DFT-HSE06 run on Al2Te3 (P3_1) finished: calculated VBM–CBM gap = 2.1 eV [lab value: Al2Te3 (phase not stated): band gap = 2.4 eV]
DFT-HSE06 run on TaSe2Br2 (C2/m) finished: calculated Eg^dir = 1.60 eV, calculated band gap including spin-orbit coupling = 1.50 eV
DFT-HSE06 run on KNa3Ga4Te8 (P422) finished: calculated VBM–CBM gap = 1.0 eV
DFT-r2SCAN run on YAl2Ge2 (01-13) (P-3m1) finished: surface formation energy = 0.8 J m-2
DFT-PBEsol run on ZrPbB (R-3m) finished: shear modulus of elasticity = 49 GPa, Young's modulus (Y) = 123 GPa
DFT-r2SCAN run on NiOs9Cu6Zn2H2 (P3m1) finished: calculated VBM–CBM gap = 0.0 eV
learned potential, on a structure that it relaxed and DFT didn't run on CdTa3S6 (P6322), (0001) surface, slab: large finished: H adsorption energy from a machine-learned potential (geometry optimized with that potential, not DFT) = -0.46 eV
DFT-r2SCAN run on Ti32CuC12N16 (R32), NSP calculation finished: density ρ = 5.14 g/cc, cohesive energy Ec = 6.75 eV atom⁻¹, electronic density of states at the Fermi level N(EF) = 0.289 per eV per atom
DFT-r2SCAN run on Ru3Ge (102) (P4/mmm) finished: E_vac − EF = 5.0 eV
DFT-r2SCAN run on Ba2SbBr (R-3m) finished: volume per atom = 43 Å^3/atom
DFT-r2SCAN run on MoReOsC (P3m1) finished: calculated VBM–CBM gap = 0.0 eV
DFT-r2SCAN run on ZrVC2 (P6_3/mmc) finished: density ρ = 6.34 g/cc, signed distance to the hull of all other phases (positive above) = 172 meV atom⁻¹, cohesive energy Ec = 7.03 eV atom⁻¹, electronic density of states at the Fermi level N(EF) = 0.33 per eV per atom